Simulation summary

- C<sub>7</sub>H<sub>5</sub>N<sub>3</sub>O<sub>6</sub> in P-1, #2: r²SCAN+rVV10 shifted to the HSE06 gap long-wavelength refractive index 1.84, electronic part of the relative permittivity (ε<sub>el</sub>) 3.38, optical constant n at 589 nm 1.91, long-wavelength birefringence 0.309, birefringence at 589 nm 0.362, Abbe number 16
- TaAlCa<sub>2</sub>O<sub>6</sub> in P4mm, #99: r²SCAN shifted to the HSE06 gap long-wavelength refractive index 1.99, electronic part of the relative permittivity (ε<sub>el</sub>) 3.96, optical constant n at 589 nm 2.03, long-wavelength birefringence 0.066, birefringence at 589 nm 0.074, Abbe number 33
- ScCsGeBr<sub>6</sub> in P312, #149: r²SCAN+rVV10 shifted to the HSE06 gap long-wavelength refractive index 1.91, electronic part of the relative permittivity (ε<sub>el</sub>) 3.63, optical constant n at 589 nm 1.98, long-wavelength birefringence 0.070, birefringence at 589 nm 0.100, Abbe number 15
- KLi2Br3 in Immm: r²SCAN+rVV10 shifted to the HSE06 gap long-wavelength refractive index 1.71, electronic part of the relative permittivity (ε<sub>el</sub>) 2.93, optical constant n at 589 nm 1.74, long-wavelength birefringence 0.022, birefringence at 589 nm 0.024, Abbe number 38
- RbK2YbV2O8 in P-3m1: r²SCAN shifted to the HSE06 gap long-wavelength refractive index 1.71, electronic part of the relative permittivity (ε<sub>el</sub>) 2.94, optical constant n at 589 nm 1.73, long-wavelength birefringence 0.044, birefringence at 589 nm 0.045, Abbe number 54
- AlIrZrMg in F-43m, #216: r²SCAN shifted to the HSE06 gap long-wavelength refractive index 4.07, electronic part of the relative permittivity (ε<sub>el</sub>) 16.6, optical constant n at 589 nm 5.57, direct absorption edge (α = 1 μm⁻¹) 2.07 eV, calculated absorption onset relative to the band gap 0.64 eV, direct absorption edge (α = 10 μm⁻¹) 2.21 eV
- zinc tetrafluoroborate in C2/m, #12: r²SCAN+rVV10 shifted to the HSE06 gap long-wavelength refractive index 1.38, electronic part of the relative permittivity (ε<sub>el</sub>) 1.90, optical constant n at 589 nm 1.38, long-wavelength birefringence 0.033, birefringence at 589 nm 0.034, Abbe number 140
- MnCd<sub>2</sub>Tl<sub>3</sub>F<sub>9</sub> in P-3m1, #164: r²SCAN+U shifted to the HSE06 gap long-wavelength refractive index 1.76, electronic part of the relative permittivity (ε<sub>el</sub>) 3.11, optical constant n at 589 nm 1.80, long-wavelength birefringence 0.001, birefringence at 589 nm 0.001, Abbe number 32